PBE0@PBE gives Li₅AsO (space group F4̄3m) a calculated E_g (direct) of 1.730 eV.